DFT results

Crystal; Space group; System; Method; Remark; Result
ordered SnS1.75Te0.25; Pm; neutral vacancy on the Sn sublattice (site 4 of 4), 24-atom supercell, referenced to the pure elements; rVV10; -; defect formation enthalpy ΔHf 2.74 eV
CrCo5(010) slab; Cm; 6.2 Å slab; vdW-DF2; doubtful: the cells may be in different spin or electronic states, so their differences needn't come from the stated change; workfunction 4.83 eV